Compound  Space group  Case  Theory  Remark  Result  experiment
Be2ZnCd3Se6  P1  -  PBE  -  calculated direct band gap 1.375 eV  -
tetragonal ordered Sr0.5Ca0.5GaHF4  I4/mmm  -1% biaxial strain in the (100) plane  PBEsol  doubtful  conduction-band effective mass 0.92 m_e  -
tetragonal Hg2Ni9Lu  P4/mbm  -  PBE  -  net magnetization 0.27 Bohr magnetons per atom  -
hexagonal TaTiSi2  P-6m2  -  PET-OMAD-S (machine-learned potential)  -  VRH shear modulus G 72.32 GPa; E_Hill 188.8 GPa; Poisson's ratio (Voigt–Reuss–Hill average) 0.305; vL (polycrystal) 5.744 km s⁻¹; transverse wave speed cT in a polycrystalline solid 3.039 km s⁻¹; Debye temperature ΘD from the average sound velocity 409.1 K  -
orthorhombic Co5IrTi2  Amm2  -  LDA  -  calculated electronic band gap 0.00 eV  -
PbSn4Te5  I4/mmm  -  LDA  -  E_form -0.32 eV/atom  -
trigonal Pb2Si4C3Ge3  P3m1  on the lattice of Sn2Si4C3Ge3  optB88-vdW  -  mean density of states in a window of roughly ±0.4 eV centred on EF 0.247 states/eV per atom  -
cubic ZnNi2Ge  Fm-3m  at 3 GPa  PBEsol  -  lattice parameter a 5.697 Å; ρ 9.175 g/cm3; average nearest-neighbor distance 2.467 Å; smallest first-neighbour distance of germanium 2.467 Å; largest Ge–ligand distance in the first coordination shell 2.467 Å; volumetric change -1.605 %  -
tetragonal strontium diazenide  I4/mmm  -  LDA  -  E_form -1.10 eV/atom  -
monoclinic ordered BiSbSe1.5Te1.5  Pm  -1% biaxial strain in the (001) plane  PET-MAD-S 1.6+D3(BJ) (machine-learned potential)  -  E(ε) − E(0) 1.156 meV atom⁻¹; direction-averaged in-plane stress σip (positive for tension) -0.605 GPa  -
hexagonal BiSbAs2Cl2  P-6m2  -  LDA  -  mean density of states in a window of roughly ±0.2 eV centred on EF 0.537 states/eV per atom  -
cubic nickel  Fm-3m  -  PBE  doubtful  ρ 8.942 g/cm3  density 8.9 g/cm³ (cubic, 293 K)